cubic Ge(111)/cubic BAs(111)B interface; r²SCAN+rVV10; W_sep 1.72 J/m²; shortest interfacial contact distance 2.04 Å; interfacial dipole energy 0.395 eV